DFT results

[PBEsol] Au3SnSb2 (space group I4/mmm, tetragonal), (100) facet, 4.0 Å thick film: computed band-gap energy = 0.00 eV